DFT results

Task: estimate the PET-OMat-S (machine-learned potential) result for CoNiAl3 (Imm2) (+0.5% biaxial strain in the (100) plane).
Answer: average volume per atom 13.4 Å³ per atom